crystal, space group, functional, effective mass of electrons [mₑ]
tetragonal bismuth oxychloride, No. 129, r²SCAN+rVV10, 0.37